formula & space group & system & method & result \\
\hline
AsSeCl & P3m1 & 2D sheet, 1 layer & mTASK & electron effective mass 0.25 mₑ \\
Pd$_4$Ag & C2/m & substitutional Cu on the Pd site (next to 4 Ag and 8 Pd), 1 in 28 & MACE-MPA-0 (machine-learned potential) & substitution energy -0.13 eV \\